compound & symmetry & method & formation energy [eV per atom] \\
\hline
Cs4EuBeTe4 (cesium europium beryllium telluride) & I222 & PBE & -1.00 \\
La2ScMoO6 & P21/c & r2SCAN & -3.32 \\